{"formula": "rubidium tellurate (Rb₂TeO₄)", "sg": "#12", "xc": "r²SCAN", "modulus of elasticity in shear [GPa]": 9, "Young's modulus (Y) [GPa]": 26}
{"formula": "Re₂C", "sg": "#194", "case": "(101̄0) facet", "xc": "r²SCAN", "electron work function [eV]": 5.06}
{"formula": "Na₃Al₂H₉", "sg": "#176", "xc": "r²SCAN+rVV10", "ΔE_f [eV atom⁻¹]": -0.19}
{"formula": "Mg₆ZnAlSbTe₇", "sg": "#28", "case": "carriers: holes", "xc": "HSE", "smallest eigenvalue of the HSE06 hole effective mass tensor [m_e]": 0.25, "m_h* in the heaviest direction (HSE06) [m_e]": 18.99, "assured hole density-of-states effective mass (HSE06) [m_e]": 0.84, "valence-band N_v*K* at the HSE06 level": 1.8, "assured HSE06 complexity factor for holes": 1.8, "smallest HSE06 direct gap between the top two valence bands near the band edge [eV]": 0.05}
{"formula": "CsPt₃IrTe₂S₆", "sg": "#164", "xc": "HSE", "calculated energy gap [eV]": 1.60}
{"formula": "scheelite-type BaWO4", "sg": "I41/a", "case": "ion: H, by: interstitial, directions: 3", "xc": "r²SCAN (on a learned potential's structures, which DFT didn't relax again where its forces were small, with any size correction from that potential's own relaxations)", "E_m (H_i, 3D) [eV]": 0.41}
{"formula": "Chevrel-phase MgMo₃Se₄", "sg": "#2", "xc": "r²SCAN+rVV10", "density ρ [g/cm3]": 6.54, "decomposition energy (negative if stable) [meV/atom]": 22, "E_coh [eV atom⁻¹]": 4.60}
{"formula": "Pd2Sc23Ga7O48", "sg": "P1", "xc": "HSE", "volume [Å^3/atom]": 11.4}
{"formula": "LaPtGa₆", "sg": "#123", "case": "(102) facet", "xc": "r²SCAN", "electron work function [eV]": 4.37}
{"formula": "cubic CdO2", "sg": "Pa-3", "xc": "r²SCANh", "volume [Å^3/atom]": 12.4}
{"formula": "NiGa₂", "sg": "#25", "xc": "r²SCAN", "ΔE_f [eV atom⁻¹]": -0.34}
{"formula": "W17Mo3S38", "sg": "Imm2", "xc": "r²SCAN+rVV10", "density ρ [g/cm3]": 7.09, "decomposition energy (negative if stable) [meV/atom]": 64, "E_coh [eV atom⁻¹]": 5.64}
{"formula": "Hf2Ti7N9", "sg": "P-31m", "case": "no spin", "xc": "r²SCAN", "volume [Å^3/atom]": 10.0}
{"formula": "La₆Zn₂O₆Te₂Se₃", "sg": "#44", "xc": "r²SCAN", "density ρ [g/cm3]": 6.17, "decomposition energy (negative if stable) [meV/atom]": 16, "E_coh [eV atom⁻¹]": 5.73}
{"formula": "Ba2Cu2Te", "sg": "R-3m", "case": "(10-11) surface", "xc": "GGA-PBEsol", "electron work function [eV]": 1.70}
{"formula": "Ni5GeTe2", "sg": "I4/mmm", "xc": "r²SCAN", "total magnetic moment per atom [Bohr magnetons per atom]": 0.00}
{"formula": "Bi2TeS2", "sg": "Pnma", "xc": "rev-vdW-DF2", "ΔE_f [eV atom⁻¹]": -0.32}
{"formula": "LaHfN₂", "sg": "#166", "xc": "r²SCAN", "ΔE_f [eV atom⁻¹]": -1.69}
{"formula": "BiBeO(PO₄)", "sg": "#144", "xc": "HSE", "calculated smallest direct band-gap energy E_g,dir [eV]": 5.39, "calculated band gap with SOC [eV]": 4.39}
{"formula": "germanium (Ge)", "sg": "#12", "xc": "r²SCAN+rVV10", "ΔE_f [eV atom⁻¹]": 0.04}
{"formula": "LiHg₂InTe₄", "sg": "#82", "xc": "r²SCAN+rVV10", "calculated energy gap [eV]": 0.80}
{"formula": "Zr₆Ge₂Si₉P", "sg": "#63", "xc": "r²SCAN", "ΔE_f [eV atom⁻¹]": -0.69}
{"formula": "NaCaSn3GeAs4", "sg": "R3m", "xc": "r²SCAN+rVV10", "total magnetic moment per atom [Bohr magnetons per atom]": 0.00}
{"formula": "Mg₁₃Mn₁₇O₄₈", "sg": "#2", "xc": "r²SCAN+U", "maximum local magnetic moment [μ_B]": 2.65, "E(lowest non-FM order) − E(FM) [meV per magnetic atom]": 1}